Simulation summary

Compound, Symmetry, Case, Theory, Remark, Result
N_O in amorphous In-Ga-Zn-O (In:Ga:Zn = 2:1:1), -, "at an O site originally bonded to In at 2.10 Å, In at 2.17 Å, In at 2.19 Å, In at 2.38 Å, Fermi level at the conduction band minimum, against ½N2 and ½O2", DD-PBE0, "a learned potential made the glass; not checked against measurements, and a related check on crystals missed; one site in one model", ΔE_f (charge -1) 3.24 eV
atomic O adsorbed on N-terminated ε-TaN(10-11), -, -, rev-vdW-DF2, this method missed its lab check, formation energy relative to H₂O(g) and H₂(g) -2.29 eV
MgCl₂(10-14) facet, -, "reaction Mg* + 2 Cl* + 2 CO(g) → Mg vacancy + MgCl2(CO)2(g) at a top Mg atom (originally bonded to 5 Cl), 1.56 nm² cell", RPBE//r2SCAN+rVV10, not checked against measurements, "overall reaction energy, normalized per atom removed 1.40 eV"
dissociation of adsorbed SiBr₃Cl into SiBr₂Cl* and Br* on Si-terminated t-WSi₂(112) (tetragonal), -, -, r2SCAN+rVV10//rev-vdW-DF2, the same calculation in rev-vdW-DF2 missed its lab check, "activation energy (E_a) relative to the adsorbed reactant state 0.44 eV; transition-state level on the energy profile, with the gas-phase reactant as zero -0.10 eV"
H-passivated Si(100)-2×1 with each dimer atom bonded to one H, -, "reaction Si-H* + MoO2Cl2 → Si-Cl* + MoHO2Cl at a full inhibitor layer of butylphosphonic acid (bound by BuPO3H2 + H* → PC4H10O3* + H2; 5.1 per nm²), 1.18 nm² cell", r2SCAN+rVV10, not checked against measurements, "overall reaction energy, separated reactants to separated products 1.34 eV"
α-cristobalite SiO2(101) with 4.9 Si-CH3 per nm², -, "etch step (*O)3Si(CH3) + HCl(g) → (*O)3SiCl + CH4(g) (HCl replacing CH3), 1.63 nm² cell", r2SCAN+rVV10, -, "slab HOMO energy vs. vacuum before the reaction step -7.32 eV; slab conduction band minimum (CBM) including surface states, relative to vacuum, before reaction -0.65 eV; change in surface-normal dipole per cell at the TS vs. the pre-reaction surface (outward positive) -0.36 e Å"
polar orthorhombic Hf₀.₅Zr₀.₅O₂ with Ti substituting for 6.25% of the cations, -, "(001) film at +3% biaxial strain, one quasi-random Hf15Zr15Ti2O64 cell", r2SCAN+rVV10, -, average Bader charge of Ti 2.36 e; average Bader charge of Hf 2.73 e; average Bader charge of Zr 2.69 e; average Bader charge of O -1.35 e
amorphous InGaO_x (In/Ga = 1/1), -, "Ga atom (with a share of the trapped electrons; neighbours O at 1.84, 1.94, 2.04 and 2.12 Å; nearest metal In at 2.76 Å; 1.73 Å from the defect) at an O vacancy (charge 0; the missing O was bonded to 3 In and 1 Ga; nearest metals Ga at 1.7 Å, In at 2.0 Å, In at 2.5 Å, In at 2.7 Å and In at 3.2 Å)", HSE06 on r2SCAN geometries, such values missed their lab check; a learned potential made the glass; it may ionize in a larger cell, ⁷¹Ga quadrupolar coupling constant C_Q 13.8 MHz; asymmetry η_Q of the quadrupole coupling tensor 0.40
cyclo[CH(O)CH₂CH₂CHCHCH₂CH₂CH]* + * → cyclo[CCH₂CH₂CH(O)CHCH₂CH₂CH]* + H* over Rh(211), -, -, rev-vdW-DF2, -, "C-H bond length in the transition state (breaking bond) 1.57 angstrom; rigid-slab imaginary frequency at the first-order saddle point, given as a positive number 740 cm⁻¹; transition-state net Bader charge of the adsorbate -0.57 e; ZPE correction to the forward barrier -0.11 eV"
first transition state in the aqueous cleavage of the Si-C bond of Si(OH)3-CH2SiH3 (a cluster model of SiC or SiCO) by acid hydrolysis with H3O⁺, -, "1 further explicit water, etchant at 1 mol/L, dissociative path; at this point: H transfer", B3LYP-D4/C-PCM, -, silicon–carbon separation along the bond to the leaving group 1.920 angstrom; imaginary frequency magnitude 1262 cm⁻¹
CsCl-structured NiAl(110) on both sides of 6.9 B atoms per square nanometre, -, "listed from the bottom up, close-packed rows parallel", r2SCAN meta-GGA, this method missed its lab check; an idealized interface; the parted faces rebuild; a lower structure may exist, work of separation at the weakest cut 3.31 J/m²
(0001) facet of hexagonal La₂O₃ bearing 10.0 hydroxyl (OH) groups per square nanometer, -, "reaction OH* + aniline → NHPh* + H2O, 1.20 nm² cell", optB88-vdW//r2SCAN+rVV10, "not checked against measurements; the slab has a lower form; the surface has many forms, and lower ones may exist", "energy of the adsorbed products relative to the separated reactants -0.71 eV; overall reaction energy, separated reactants to separated products 0.60 eV; E_des of the gaseous product 1.32 eV"
amorphous Si3N4 with 4.3 NH2 and 4.3 NH per nm², -, "MoCl5 adsorbed on a full inhibitor layer of hexafluoroacetylacetone (enol) (bound by Hhfac + NH2* → C5HO2F6* + NH3; 1.7 per nm²), 1.16 nm² cell", r2SCAN+rVV10, one patch of a glass that a learned potential made; the slab has a lower form, nearest-neighbour distance from the molecule's Cl to surface H 2.66 angstrom; precursor Mo height relative to the top of the undisturbed layer (highest heavy atom) -0.4 angstrom; net Bader charge of the adsorbed molecule -0.20 e
gas-phase ion-pair formation e⁻ + ZnMe(NHtBu) → ZnMe⁻ + NHtBu⁺ (rearranged) + e⁻, -, -, B2GP-PLYP-D3(BJ)//ωB97X-D3(BJ), not checked against measurements, thermochemical reaction threshold ΔE(0 K) 7.54 eV
F on O's site in amorphous In-Ga oxide (In:Ga = 1:2), -, "at an O site originally bonded to Ga at 1.79 Å, Ga at 1.83 Å", r2SCAN meta-GGA, a learned potential made the glass; not checked against measurements; one site in one model, "V_O filling energy per ½F₂ (charge 0 vacant, +1 occupied, ε_F at the CBM, negative if energy is released) -3.70 eV; V_O filling energy per ½F₂ (charge +2 vacant, +1 occupied, ε_F at the CBM, negative if energy is released) -5.68 eV"
Hhfac adsorbed on Ru(0001), -, Hhfac: hexafluoroacetylacetone (enol), rev-vdW-DF2, -, adsorption-induced change in zero-point energy -0.04 eV; adsorbate net charge from Bader charge analysis -1.03 e; work function change upon adsorption at one adsorbate per 1.59 nm² 0.14 eV; upper end of the adsorbate's harmonic vibrational spectrum 3046 cm⁻¹
gas-phase reaction Ru2Cl4(CO)6 → 2 RuCl2(CO)3, -, -, rev-vdW-DF2//PBE0-D3(BJ), not checked against measurements, enthalpy of dissociation at 298 K 175.6 kJ/mol
a free-standing (-111) film of 8 cation layers cut from monoclinic (P21/c) Hf0.5Zr0.5O2, -, "Hf and Zr in alternate planes, with 4 H2O taken up on each face per 44 Å² cell", r2SCAN+rVV10, not checked against measurements; some molecules are loosely bound and turn easily; sensitive to the arrangement of H, "eff. coordination no., cation layer 7 from the higher-vacuum-level side 6.8; eff. coordination no., cation layer 8 from the higher-vacuum-level side 6.7"
the Al vacancy on Al/Cu-terminated θ-CuAl2(101), -, top atoms shifted to the lowest form found in the cut's own cell, r2SCAN meta-GGA, this method missed its lab check on pure metals' adatoms; its lowest form is Al vacancy plus Al on Cu's site plus Cu on Al's site; this form of the face wouldn't be stable in equilibrium; the path runs obliquely to this direction, "migration barrier parallel to [-1-11] 0.71 eV; migration energy barrier E_m along [-1-11] with respect to the path's lowest metastable configuration 0.48 eV; E_m⊥, migration barrier perpendicular to the [-1-11] direction 0.71 eV; E_m across [-1-11] (from the lowest metastable state on the path) 0.48 eV"
As1 In1, P6₃mc, "slip by 1/3[1-100] on the (0001) plane, in the glide set", HSE06 on r2SCAN geometries, not checked against measurements; the cell has little or no gap, "γ_usf with in-plane atomic positions held fixed and relaxation along the plane normal 1043 mJ/m²; γ-surface energy at the full slip vector, atoms relaxed only perpendicular to the slip plane -12.6 mJ/m²"
gaseous CoCl2(NMe3), -, name: dichloro(trimethylamine)cobalt, ωB97M-V//ωB97X-D3(BJ), -, GS spin multiplicity 4
amorphous InGaZnO4 (cooled at 3 K/ps), -, "O atom (bonded to 1 In and 2 Ga; to 2 In and 2 Ga without the defect; 3.25 Å from the defect) at an O vacancy (charge +2; the missing O was bonded to 1 In, 1 Ga and 2 Zn; nearest metals Zn at 1.8 Å, Zn at 1.8 Å, Ga at 2.7 Å, In at 3.0 Å and Zn at 3.0 Å)", LAK on r2SCAN geometries, such values missed their lab check; a learned potential made the glass; includes a lasting rearrangement of the glass, ¹⁷O quadrupole coupling C_Q (eQV_zz/h) -4.40 MHz
bare Mo(110), -, "reaction AlEt3 → AlEt2* + Et* (AlEt3 = triethylaluminium), 1.12 nm² cell", rev-vdW-DF2//r2SCAN+rVV10, r2SCAN+rVV10 missed its lab check on barriers, "E_TS − E_IS, with the adsorbed state as initial state (IS) 0.11 eV; energy of the transition state with respect to the separated reactants -2.15 eV"
"bare CoSi2(111), ending in a Si-Co-Si trilayer", -, "N atom (bonded to H, C and Si) of intact adsorbed SiH2(NHtBu)2, coverage 0.91 per nm²", r2SCAN ΔSCF on r2SCAN+rVV10 geometries, "its lab check passed, but had no case like this; at best metastable, as a reacted form is lower", N 1s core-electron binding energy (CEBE) from E_F on a scale anchored to one measured line 398.09 eV
W(110) (clean surface), -, "ordered monolayer of the phosphonic acid C18H39O3P (R-PO(OH)2 → RPO3* + H2, R = octadecyl), 4.72 molecules per nm², 1 per cell", rev-vdW-DF2, not checked against measurements, energy change per molecule on reaction of the gas with the uncoated surface (negative if energy is released) -4.89 eV; reaction energy per unit area relative to the uncoated surface and gas-phase molecules (negative = favorable) -23.1 eV/nm²; work function of the surface without the monolayer 5.07 eV
Mo(OH)Cl₄ on Si-terminated h-MoSi₂(10-11), -, -, rev-vdW-DF2, the surface itself rearranges, minimum bond length from adsorbed-species molybdenum to surface silicon 2.56 angstrom; nearest-neighbor distance from adsorbate Mo to surface Mo 3.12 angstrom; minimum bond length from adsorbed-species chlorine to surface silicon 2.20 angstrom; minimum bond length from adsorbed-species chlorine to surface molybdenum 2.49 angstrom; minimum bond length from adsorbed-species oxygen to surface silicon 1.74 angstrom; longest molybdenum-chlorine bond length in the adsorbate 2.55 angstrom
gas-phase reaction InH2Me → InH2 + Me, -, -, CCSD(T)//PBE0-D3(BJ), not checked against measurements, bond dissociation enthalpy at 298 K 268.7 kJ/mol
the gas-phase reaction HfCl4 + Si(NH2)(OSiH3)3 → Hf(NH2)Cl3 + SiCl(OSiH3)3, -, second reactant: a molecular model of an amino group on oxide; surface modeled: silicon oxynitride, r2SCAN-D4//ωB97X-D3(BJ), "not checked against measurements; the saddle lies below the separated products; another of the model's groups binds in the highest saddle, which may lie too low", enthalpic barrier at 298 K from infinitely separated reactants along the singlet reaction path 7.1 kJ/mol
product complex of the gas-phase ligand exchange Ir(EtCp)(cod) + Al(CH3)3 → Ir(CH3)(cod) + Al(EtCp)(CH3)2, -, "singlet; cod: 1,5-cyclooctadiene", PW6B95-D3(BJ)//ωB97X-D3(BJ), not checked against measurements, relative enthalpy at 298 K (vs. separated reactants) 7.1 kJ/mol
"p(2×2)-O/Ir(111) (0.25 ML, fcc hollow)", -, "surface Ir atom (bonded to 9 Ir, and to N of the adsorbate; 1.3 Å below the adsorbate-free surface's top heavy atom) beside intact adsorbed pyrrole, coverage 0.98 per nm²", r2SCAN on r2SCAN+rVV10 geometries, a bond of the surface opens, "ground-state QTAIM charge of Ir 0.16 e; Q_Bader of Ir (final state, incl. core-hole charge) -0.01 e"
surface-chlorinated monoclinic HfO₂(-111) (Cl coverage: 9.2 atoms/nm²), -, "ligand transfer Cl* + Hhfac → hfac* + HCl, which hands hfac to a top Hf atom (originally bonded to 4 O and 3 Cl), 1.31 nm² cell", transition-state theory on ωB97M-V//r2SCAN+rVV10, r2SCAN+rVV10 missed its lab check on barriers; a lower path may exist; includes the strain of a crowded layer; the saddle may be that of another motion, "log10 of the gas-surface reaction rate per open site in s⁻¹ at 1 Torr and 150 °C, gas phase as the initial state -10.0; log10 of the gas-surface reaction rate per open site in s⁻¹ at 1 Torr and 250 °C, gas phase as the initial state -8.1; log10 of the gas-surface reaction rate per open site in s⁻¹ at 1 Torr and 350 °C, gas phase as the initial state -6.8; log10 of the rate constant (s⁻¹) from the adsorbed state at 150 °C -3.6; log10 of the rate constant (s⁻¹) from the adsorbed state at 250 °C -0.5; log10 of the rate constant (s⁻¹) from the adsorbed state at 350 °C 1.6"
"surface-bound CCCCC on IrSi (011) in the b < a < c axis setting, Si-terminated", -, -, optB88-vdW//rev-vdW-DF2, the same calculation in rev-vdW-DF2 missed its lab check, formation energy relative to CH₄(g) and H₂(g) 10.22 eV